Computed values

WC-type tantalum nitride, vacancy-Zr pair (V_Ta–Zr_Ta), in the lowest-energy configuration along its migration path by PBEsol (remark: not checked against measurements) → local moment on the solute 0.0 μB, change in the total moment from the defect 0.0 μB
fcc nickel, Ga-vacancy complex (V_Ni–Ga_Ni), in the lowest-energy configuration along its migration path by PBEsol → local moment on the solute -0.1 μB, change in the total moment from the defect -2.7 μB